- NbTa–a-SiO2 interface: r2SCAN with HSE06 band edges (remark: a learned potential made the glass; doubtful) hole Schottky barrier 5.21 eV
- Ag alloyed with V (T = 450 K): r²SCAN free energy of grain boundary segregation -0.033 eV, segregation energy at the most favorable site -0.056 eV, excess volume per solute atom -0.747 Å³
- Pm-3m Ni3Si(100) on P63/mmc Tl(10-10): r2SCAN+rVV10 work of separation 2.53 J m-2, closest atomic contact across the interface 2.50 angstrom, contact potential difference Φ(Ni3Si) − Φ(Tl) 1.51 eV
- β-NaN3(01-12) on tetragonal CuInSe2(103): r2SCAN+rVV10 with HSE06 band edges VBO (NaN3 − CuInSe2) -2.00 eV, CBO (NaN3 − CuInSe2) 2.49 eV
- Fm-3m SrCl2(110) on Pnna GeAsSe(001): r2SCAN+rVV10 with HSE06 band edges VBO (SrCl2 − GeAsSe) -1.18 eV, CBO (SrCl2 − GeAsSe) 3.19 eV
- junction between AlSb and InxGa1−xSb (x = 0.1875) (substrate: AlSb(001)): HSE06 with spin–orbit coupling CBO (In0.1875Ga0.8125Sb − AlSb) -0.655 eV, VBO (AlSb − In0.1875Ga0.8125Sb) -0.500 eV, theoretical energy gap of AlSb 1.54 eV, theoretical energy gap of In0.1875Ga0.8125Sb 0.387 eV
- tetragonal TiAl3(001)/orthorhombic Gd3GaO6(110): r2SCAN+rVV10 with HSE06 band edges (remark: this method failed a lab check: a barrier's change between two metals on one substrate; 4f levels left out) electron Schottky barrier 1.73 eV, hole Schottky barrier 3.59 eV
- Pb on amorphous SiO2: r²SCAN (remark: a learned potential made the glass) effective work function 3.82 eV, electrode work function (WF) after interface cleavage 3.86 eV, unrelaxed work of adhesion 0.042 J m-2
- β-Mn-type Mo3Al2C(100) on top of bcc Mo(100): r2SCAN+rVV10 work of separation 6.03 J m-2, closest atomic contact across the interface 2.10 angstrom, contact potential difference Φ(Mo3Al2C) − Φ(Mo) 0.267 eV
- tetragonal CuAl2(110) on top of tetragonal ZrO2(001): r2SCAN+rVV10 closest atomic contact across the interface 1.79 angstrom, interfacial dipole 0.716 eV
- bilayer with antimonene on top of InSe: HSE06 with r2SCAN's spin-orbit shift theoretical energy gap of InSe 2.39 eV, theoretical energy gap of antimonene 1.47 eV
- P-3m1 CaMg2Bi2(10-11) on I-42d AgInTe2(001): r2SCAN+rVV10 work of separation 0.437 J m-2, closest atomic contact across the interface 2.80 angstrom, interfacial dipole -1.61 eV